DFT results

surface reaction BCl$_{3}$_ads → BCl$_{2}$_ads + Cl_ads on single-crystal Cu(111) | non-spin-polarized r²SCAN+rVV10//rev-vdW-DF2 (remark: the same calculation in rev-vdW-DF2 missed its lab check; these minima needn't be the lowest) | E$_{a}$ (forward, from the last local minimum before the TS): 0.176 eV | E$_{a}$,rev from the local minimum directly following the TS: 0.439 eV